When the Pb_Bi defect in BiN2STa [No. 187] (1/6 substitution) is calculated with r2SCAN meta-GGA, the unit-cell edge length a is 3.598 Å, the lattice constant c is 13.99 Å, the average distance from the dopant site to its 3 nearest neighbors is 2.517 Å and the relative change in volume per atom is 0.389 %. When the Sn_Ga defect in ordered Ga0.25Al0.75As [No. 38] (1/8 substitution) is calculated with r2SCAN meta-GGA, the calculated largest energy gap near the Fermi level is 1.316 eV and the calculated occupied-unoccupied gap is 0.000 eV. When undoped Ga0.25Al0.75As (alloy, F-43m) is measured, the band gap is 2.0 eV (300 K, indirect, Schottky barrier photoresponse). We ran DFT-LDA on the Te_I defect in bismuth selenoiodide (BiSeI) [No. 62] (1/8 substitution) and found that its substitutional energy is 1.96 eV. When the (100) surface of Ga3PAs2 [I-4m2] (4.0 Å film) is calculated with DFT (PBEsol), the electron affinity is 3.75 eV. We ran DFT (PBE) on the neutral Si_Ge defect (site 3 of 3) in GeSi2 [No. 8] (36-atom host supercell, Ge-rich regime) (remark: doubtful: it includes the strain energy of another functional's geometry) and found that its E_f is -0.08 eV. When Hf substituting for Ta in TaN [P-6m2] (under -2.4% of biaxial strain in the (0001) plane, 5.56% Hf) is calculated with DFT (PBEsol), the N(E) within ~0.4 eV of EF is 0.133 states/eV per atom. We ran DFT (PBE) on the Ga_Sn defect in tin platinum selenide (Sn2PtSe6) [No. 164] (1/8 substitution) (remark: doubtful) and found that its total spin moment per cell is 0.000 μ_B and its highest spin magnetic moment among all atomic sites is 0.000 μ_B. When the (010) face of BaCClNS [No. 11] (9.3 Å thick film) is calculated with HSE06@PBE, the ionization potential is 6.42 eV.